compound & symmetry & system & functional & result \\
\hline
SrLaAuGe & F$\bar{4}$3m, No. 216 & Si atom occupying a Ge lattice site ($\mathrm{Si_{Ge}}$), 1 in 8 & r2SCAN & density of states within about 0.4 eV of the Fermi energy 0.271 states/eV per atom \\
CuMnFe4O8 & F-43m & - & PBEsol & density of states within about 0.4 eV of the Fermi energy 0.794 states/eV per atom; spin polarization around the Fermi energy -73.10 %; maximum site-projected spin moment 3.573 μ_B \\
FeAl$_3$Si$_2$ & Pbcn, No. 60 & Mo atom occupying a Fe lattice site ($\mathrm{Mo_{Fe}}$), 1 in 4 & WC & density of states within about 0.4 eV of the Fermi energy 0.332 states/eV per atom \\
Ba$_4$Zn$_3$AgPb$_4$ & Imm2, No. 44 & - & PBEsol & density of states within about 0.4 eV of the Fermi energy 0.557 states/eV per atom; formation energy referenced to the P63/mmc phases of BaZnPb and BaAgPb -7.371 meV per atom \\